DFT results

SCAN run on Ge6SeTe5 (Cm), +2% biaxial strain in the (001) plane finished: calculated smallest valence-to-conduction band gap at the same k-point = 0.614 eV
GLLB-SC run on HfSe₄Zr (P2₁/m) finished: calculated smallest valence-to-conduction band gap at the same k-point = 1.482 eV
rev-vdW-DF2 run on Cd3SeTe2 (Imm2) finished: calculated smallest valence-to-conduction band gap at the same k-point = 0.436 eV
GGA-PBE run on Ba₂MoO₈RuSr₂ (Amm2), biaxial ε_∥ = +1%, (001) plane finished: calculated smallest valence-to-conduction band gap at the same k-point = 0.520 eV